With r2SCAN meta-GGA, we obtain for ReRuOs2 (space group Cmcm) a density of 19.78 g/cm³, an energy above competing phases of -6 meV/atom, a cohesive energy of 7.62 eV/atom and a states at Fermi level of 0.55 per eV per atom.
Calculations on Ba3GeNb32O56 (space group P1) with r2SCAN meta-GGA yield a density of 6.30 g/cm³, an energy above competing phases of 21 meV/atom and a cohesive energy of 6.79 eV/atom.
With r2SCAN meta-GGA, we obtain for α-BaZr(PO4)2 (space group C2/m) a density of 3.85 g/cm³, an energy above competing phases of -13 meV/atom and a cohesive energy of 6.18 eV/atom.
Calculations on CsZr3Te2 (space group P4/mmm) with rev-vdW-DF2 yield a density of 6.60 g/cm³, an energy above competing phases of 13 meV/atom and a states at Fermi level of 0.54 per eV per atom.
Calculations on Au2Ti4N3 (space group P-3m1) with GGA-PBEsol yield a density of 9.79 g/cm³, an energy above competing phases of 22 meV/atom and a states at Fermi level of 0.50 per eV per atom.
With r²SCAN+rVV10, we obtain for Ge (space group P-4m2) a density of 5.41 g/cm³, a cohesive energy of 3.91 eV/atom and a states at Fermi level of 0.288 per eV per atom. In experiments on Ge (Fd-3m), the cohesive energy is 4.07 eV per atom (heat of sublimation). In experiments on Ge (diamond cubic, Fd-3m), the density is 5.323 g/cm³ (293 K).
Calculations on Os3Ge3As4 (space group Im-3m) with r²SCAN+rVV10 yield a density of 10.96 g/cm³, an energy above competing phases of 169 meV/atom, a cohesive energy of 5.02 eV/atom and a states at Fermi level of 0.21 per eV per atom.
Calculations on VAl4 (space group P2_1/m) (non-spin-polarized) with r2SCAN meta-GGA yield a density of 3.43 g/cm³, a cohesive energy of 4.00 eV/atom and a states at Fermi level of 0.26 per eV per atom.
With r2SCAN meta-GGA, we obtain for Sc5Ta3N10 (space group C2/m) a density of 6.92 g/cm³, an energy above competing phases of 102 meV/atom and a cohesive energy of 6.78 eV/atom.
Calculations on U4Ru7Ge6 (space group Im-3m) with r2SCAN meta-GGA yield a density of 12.00 g/cm³, an energy above competing phases of -45 meV/atom, a cohesive energy of 5.83 eV/atom and a states at Fermi level of 1.12 per eV per atom.
Calculations on Pd8InB (space group R-3) with r2SCAN meta-GGA yield a density of 11.03 g/cm³, an energy above competing phases of 20 meV/atom, a cohesive energy of 4.47 eV/atom and a states at Fermi level of 0.36 per eV per atom.
With r2SCAN meta-GGA, we obtain for Co2GeSb3 (space group Pm) a density of 8.10 g/cm³, an energy above competing phases of 117 meV/atom, a cohesive energy of 3.49 eV/atom and a states at Fermi level of 0.13 per eV per atom.
Calculations on LaYRu4Si4 (space group P4mm) with r2SCAN meta-GGA yield a density of 7.23 g/cm³, an energy above competing phases of 151 meV/atom, a cohesive energy of 6.00 eV/atom and a states at Fermi level of 0.55 per eV per atom.
With r2SCAN meta-GGA, we obtain for Tl2Mg2S3 (space group R-3m) a density of 5.57 g/cm³, an energy above competing phases of 28 meV/atom and a cohesive energy of 3.47 eV/atom.
Calculations on Ba8Ni3Ta4O24 (space group R-3m) with r²SCAN+U yield a density of 7.17 g/cm³.
With r2SCAN meta-GGA, we obtain for La12PuW5O36 (space group P-1) a density of 6.68 g/cm³ and a cohesive energy of 6.78 eV/atom.
With r2SCAN meta-GGA, we obtain for Be13Sb (space group Fm-3c) a density of 2.93 g/cm³, an energy above competing phases of 189 meV/atom, a cohesive energy of 3.52 eV/atom and a states at Fermi level of 0.15 per eV per atom. Measurements on it find a density of 3 g/cm³ (NaZn13 type, directly measured density).
With r²SCAN+rVV10, we obtain for LiGdHg7Cd7Te8Se8 (space group Pm) a density of 6.73 g/cm³, an energy above competing phases of 84 meV/atom and a cohesive energy of 2.47 eV/atom.
Calculations on NaZr7Si7Te7 (space group Fmmm) with r2SCAN meta-GGA yield a density of 5.26 g/cm³, an energy above competing phases of 10 meV/atom, a cohesive energy of 4.97 eV/atom and a states at Fermi level of 0.25 per eV per atom.
Calculations on Y5ZrN6 (space group C2/m) with r2SCAN meta-GGA yield a density of 6.08 g/cm³, an energy above competing phases of -10 meV/atom, a cohesive energy of 6.56 eV/atom and a states at Fermi level of 0.13 per eV per atom.
With r2SCAN meta-GGA, we obtain for RbKNaTlF6 (space group P2_1) a density of 4.36 g/cm³, an energy above competing phases of 55 meV/atom and a cohesive energy of 3.62 eV/atom.
With r2SCAN meta-GGA, we obtain for ThMgAl44Si14 (space group P2) a density of 3.15 g/cm³, an energy above competing phases of 165 meV/atom, a cohesive energy of 3.72 eV/atom and a states at Fermi level of 0.36 per eV per atom.
With r²SCAN+rVV10, we obtain for Hf2TlN (space group P6_3/mmc) a density of 14.24 g/cm³, a cohesive energy of 6.20 eV/atom and a states at Fermi level of 0.363 per eV per atom.
With r2SCAN meta-GGA, we obtain for NaSr5GdMg5O12 (space group P2_1/m) a density of 4.87 g/cm³, an energy above competing phases of 106 meV/atom and a cohesive energy of 5.23 eV/atom.